{"compound": "NiPtCoFe", "space_group": "Pmmm", "system": "(010) in-plane biaxial strain of +1.2%", "method": "PET-OMat-S (machine-learned potential)", "volume [Å³/atom]": 12.5}
{"compound": "TiHfGe2O8", "space_group": "Pm", "method": "PBE", "remark": "doubtful", "hole mass (harmonic mean over directions) [m_e]": 3.369}
{"compound": "Re2ZrHfSi2", "space_group": "Amm2", "system": "under uniaxial strain of -0.75% in the [100] direction", "method": "PBE", "volume [Å³/atom]": 16.0}
{"compound": "HgCd2F6", "space_group": "P-3m1", "method": "WC", "calculated smallest direct gap [eV]": 1.945}
{"compound": "Hf2SrBaO6", "space_group": "P4/mmm", "method": "r2SCAN", "mean electron effective mass [m_e]": 0.47}
{"compound": "CaAgAs", "space_group": "P-62m", "system": "-1.6% biaxial strain in the (0001) plane", "method": "PET-MAD-S 1.6 (machine-learned potential)", "lowest optical phonon at the zone centre (negative if imaginary) [cm⁻¹]": 76.81}
{"compound": "In3GaN3As", "space_group": "P3m1", "method": "r2SCAN", "remark": "without LO-TO splitting", "highest zone-center phonon frequency [cm-1]": 553}
{"compound": "PdSe", "space_group": "P63/mmc", "method": "PBEsol", "formation energy [eV/atom]": -0.29}
{"compound": "Ga2MnSe4", "space_group": "I-42m", "system": "(001) in-plane biaxial strain of -2.4%", "method": "PBE", "lattice constant a [Å]": 5.400, "lattice constant c [Å]": 11.94, "density [g/cm³]": 4.868, "mean distance to the nearest neighbour [Å]": 2.461, "shortest distance from Ga to its first shell of neighbours [Å]": 2.452, "longest distance from Ga to its first shell of neighbours [Å]": 2.452}
{"compound": "In3P2Sb", "space_group": "P3m1", "method": "revPBE+D3(BJ)", "lowest optical phonon at the zone centre (negative if imaginary) [cm⁻¹]": 30.57}
{"compound": "NiHfGe5", "space_group": "P4/mmm", "method": "BLYP", "density of states within about 0.2 eV of the Fermi level [states/eV per atom]": 0.573}
{"compound": "InGa3Al2N6", "space_group": "P3m1", "method": "HSE06+D3(BJ)", "calculated band gap [eV]": 2.02}
{"compound": "SnCsClIBr", "space_group": "P4/mmm", "system": "under uniaxial strain of +2.4% in the [100] direction", "method": "PBE", "volume [Å³/atom]": 43.2}
{"compound": "Mg2NiCd2Zn", "space_group": "F222", "method": "PET-OMat-S (machine-learned potential)", "remark": "without LO-TO splitting", "highest zone-center phonon frequency [cm-1]": 275}
{"compound": "Cr2PSi", "space_group": "P-6m2", "method": "LDA", "density of states within about 0.2 eV of the Fermi level [states/eV per atom]": 0.547, "mean Fermi velocity [10⁵ m/s]": 2.719}
{"compound": "MoVS4", "space_group": "P-6m2", "system": "+1% uniaxial strain along [1-100]", "method": "rev-vdW-DF2", "volume [Å³/atom]": 17.5}
{"compound": "TiNbAl4", "space_group": "Amm2", "method": "LDA", "volume [Å³/atom]": 15.3}
{"compound": "Al3P2As", "space_group": "P3m1", "system": "(10-10) in-plane biaxial strain of +1.5%", "method": "PBEsol", "lowest optical phonon at the zone centre (negative if imaginary) [cm⁻¹]": 75.74}
{"compound": "IrPt3GeSi3", "space_group": "Pm", "method": "PBE", "density [g/cm³]": 12.54, "mean distance to the nearest neighbour [Å]": 2.432, "lattice constant a [Å]": 5.600, "lattice constant b [Å]": 3.642, "lattice constant c [Å]": 6.065, "β of the conventional cell [°]": 90.41}
{"compound": "Al8EuSr", "space_group": "Cmmm", "method": "r2SCAN+D3(BJ)", "remark": "doubtful: it includes the strain energy of another functional's geometry", "formation energy [eV/atom]": -0.28}
{"compound": "ZnSn2Pb3S6", "space_group": "P4mm", "method": "r2SCAN", "lattice constant a [Å]": 4.137, "lattice constant c [Å]": 17.50, "density [g/cm³]": 6.193, "mean distance to the nearest neighbour [Å]": 2.638, "shortest distance from Sn to its first shell of neighbours [Å]": 2.694, "longest distance from Sn to its first shell of neighbours [Å]": 2.926}
{"compound": "Ba2TiNbO6", "space_group": "P4/mmm", "method": "PBEsol", "bulk modulus [GPa]": 182}
{"compound": "CaKBr2I", "space_group": "Pmma", "method": "AM05", "remark": "doubtful", "hole mass (harmonic mean over directions) [m_e]": 1.008}
{"compound": "Al3As2Sb", "space_group": "P3m1", "method": "PBEsol", "lowest optical phonon at the zone centre (negative if imaginary) [cm⁻¹]": 35.48}
{"compound": "Ni2Co2SiGe", "space_group": "P3m1", "method": "SCAN", "net magnetic moment [μB/atom]": 0.34}
{"compound": "PtHfSi", "space_group": "F-43m", "method": "r2SCAN", "hole mass (harmonic mean over directions) [m_e]": 0.421}
{"compound": "TaSiC2", "space_group": "R3m", "method": "PBEsol", "lattice constant a [Å]": 3.190, "lattice constant c [Å]": 16.57, "density [g/cm³]": 7.950, "mean distance to the nearest neighbour [Å]": 1.956}
{"compound": "Ni2CoSi6", "space_group": "Immm", "method": "LDA", "density of states within about 0.2 eV of the Fermi level [states/eV per atom]": 0.138}
{"compound": "Lu2Mn21C6", "space_group": "Fm-3m", "method": "PBE", "formation energy [eV/atom]": -0.02}
{"compound": "Al2NiTa", "space_group": "I-4m2", "system": "under uniaxial strain of +3% in the [110] direction", "method": "LDA", "remark": "doubtful", "mean transverse strain [%]": -0.814}
{"compound": "fluorite-type PtSn2", "space_group": "Fm-3m", "method": "PBEsol", "formation energy [eV/atom]": -0.40}
{"compound": "ZrHfCN", "space_group": "R3m", "system": "(0001) in-plane biaxial strain of -3%", "method": "PBEsol", "density of states within about 0.2 eV of the Fermi level [states/eV per atom]": 0.242, "mean Fermi velocity [10⁵ m/s]": 8.420, "energy relative to the unstrained cell [meV/atom]": 39.07, "mean in-plane stress, positive in tension [GPa]": -17.80}